According to r2SCAN+U and HSE06, layered Li2MnO3 [C2/m] has an electronic dielectric constant of 4.78, an ε$_{ionic}$ of 11.3, a real part of the refractive index of 2.19, a birefringence Δn of 0.420, a reflectance R (hν < E$_{g}$) of 0.139 and an optical polarizability of 6.57 Å³ per formula unit.

According to hybrid DFT (HSE06), TiMnIrSi (titanium manganese iridium silicide) [F$\bar{4}$3m] has an electronic dielectric constant of 17.6, a real part of the refractive index of 4.20, a birefringence Δn of 0.000, a reflectance R (hν < E$_{g}$) of 0.379 and an optical polarizability of 10.3 Å³ per formula unit.

According to hybrid DFT (HSE06), rock-salt MnTe [Fm-3m] has an electronic dielectric constant of 10.4, a real part of the refractive index of 3.22, a birefringence Δn of 0.000, a reflectance R (hν < E$_{g}$) of 0.277 and an optical polarizability of 8.79 Å³ per formula unit. Experiment gives MnTe (P63/mmc) a refractive index of 3.26 (at 589 nm). Experiment gives MnTe (hexagonal, P63/mmc) an electronic permittivity of 11.5 (single crystal, 300 K, unpolarised light, Kramers-Kronig of IR reflectance).

At the hybrid DFT (HSE06) level, MgInBr$_{3}$ (magnesium indium bromide) [Pnma] shows an electronic dielectric constant of 4.41, a real part of the refractive index of 2.10, a birefringence Δn of 0.052, a reflectance R (hν < E$_{g}$) of 0.126 and an optical polarizability of 17.9 Å³ per formula unit.